DFT results

ZnCdMnNbO6 (P1), spins alternating (001) planes
functional: DFT-HSE06
largest local spin magnetic moment μ_spin: 3.746 μB

orthorhombic gallium tantalum oxide (GaTaO4) (Imm2, #44)
functional: DFT-r2SCAN
E_form: -2.62 eV per atom

Sr3Cu2Fe2O5S2 (I4/mmm)
functional: DFT-r2SCAN
unit-cell parameter a: 3.913 Å
unit-cell parameter c: 26.47 Å
density: 5.292 g/cm^3
average nearest-neighbor distance ⟨dNN⟩: 2.217 Å
minimum first-shell distance around Cu: 2.401 Å
maximum first-shell bond length around copper: 2.401 Å

YScZn6 (P4/mmm)
functional: PET-MAD-S 1.6 (machine-learned potential)
volume per atom: 17.7 A^3/atom